Formula, Space group, Case, Method, Largest lasting moment of a d shell in the paramagnet [μB], Largest instantaneous moment of a d shell [μB]
Sr2RuNbO6, Fm-3m, "Fe substituting for Ru, 1 out of 4", PBEsol+DMFT, 4.680, 4.711